monoclinic C11H18O3S2 [P2_1] by r²SCAN+rVV10 -> energy above hull (E_hull) 157 meV atom⁻¹, atomization energy per atom 4.40 eV per atom, crystal density 1.47 g/cm3
monoclinic Ca2Sr3Ba4 [C2/m] by DFT (r2SCAN) -> total magnetic moment per atom 0.05 μB/atom
trigonal InCeSrCl6 [P-31c] by r²SCAN+U -> average volume per atom 34.9 Å³/atom
monoclinic TcTlH2Cl8 [C2/m] by r²SCAN+rVV10 -> energy above hull (E_hull) 35 meV atom⁻¹, atomization energy per atom 2.90 eV per atom, crystal density 3.48 g/cm3, formation energy per atom including spin-orbit coupling -0.877 eV per atom
Li4CuPu3S8 [R-3m] by DFT (r2SCAN) -> local magnetic moment on Cu -0.24 μB, local magnetic moment on Pu 4.35 μB
monoclinic Au4AgPd [C2/m] by DFT (r2SCAN) -> colour parameter L* 83, CIELAB a* 0.00, b* value 7, CIELAB chroma C* 7
rhombohedral Bi2CaO4 [R3m] by DFT (r2SCAN) -> energy above hull (E_hull) 148 meV atom⁻¹, atomization energy per atom 4.30 eV per atom, crystal density 7.17 g/cm3, formation energy per atom including spin-orbit coupling -1.593 eV per atom
cubic GaRuCoSi [F-43m], 99Ru Mössbauer spectrum by DFT (r2SCAN) -> δ(Ru) relative to metallic Ru -0.40 mm/s, eQV_zz(Ru) 0.02 mm/s, zz component of the Ru electric-field-gradient tensor in its principal axis system 0.197 ×10²¹ V/m², η of the EFG at Ru 0.00